First-principles data

| Compound | Symmetry | System | Method | Remark | Result |
|---|---|---|---|---|---|
| LaMgNO | #123 | - | LDA | - | mean atomic volume 15 Å^3/atom |
| GaIn2Zr | #139 | P = 1.5 GPa | PET-MAD-S 1.6 (machine-learned potential) | without LO-TO splitting | maximum zone-center phonon frequency (no LO-TO splitting) 197 1/cm |
| Ga2Cr5Zr | #115 | - | SOGGA11 | - | heat of formation 0.0 eV atom⁻¹ |
| ordered Mg0.25Zn0.75Te | #156 | - | r²SCAN | - | heat of formation -0.7 eV atom⁻¹ |
| α-Ti | #194 | - | HISS | without LO-TO splitting | maximum zone-center phonon frequency (no LO-TO splitting) 192 1/cm |
| Ru5V | #65 | with the lattice vectors of VNi5 | r²SCAN | - | lowest ω_opt(Γ) (< 0 if imaginary) 223.1 1/cm |
| GeSi6C7 | #160 | - | GGA-PBEsol | without LO-TO splitting | maximum zone-center phonon frequency (no LO-TO splitting) 930 1/cm |
| ordered AlAs0.4Sb0.6 | #119 | biaxially strained by -2% in the (001) plane | PET-OMAD-S+D3(BJ) (machine-learned potential) | - | lattice thermal conductivity at 300 K, averaged over x, y and z 22.83 W/m·K; κL perpendicular to c at 300 K 25.50 W/m·K; average κL at 300 K (isotopically pure) 23.12 W/m·K |
| Ca2AsCl | #123 | - | r²SCAN | - | heat of formation -1.9 eV atom⁻¹ |
| ZnCu2CdBa | #119 | - | r²SCAN | - | lowest ω_opt(Γ) (< 0 if imaginary) 78.64 1/cm |
| ordered Hf0.5Zr0.25Ti0.25N | #65 | - | HSE06 | doubtful: it includes the strain energy of another functional's geometry | heat of formation -1.9 eV atom⁻¹ |
| La2GaTe | R-3m | - | GGA-PBEsol | - | electrical resistivity at 300 K 100 μΩ cm |
| NiZr4Si | #97 | - | r²SCAN | - | electrical resistivity at 300 K 100 μΩ cm |
| ordered Ga0.4Al0.6P0.6As0.4 | #160 | - | r²SCAN | - | mean atomic volume 21 Å^3/atom |
| InAuPtBa | #160 | - | SevenNet-l3i5 (machine-learned potential) | - | K0 53 GPa |
| Ba2N2Br | #15 | - | N12 | doubtful: it includes the strain energy of another functional's geometry | heat of formation -1.0 eV atom⁻¹ |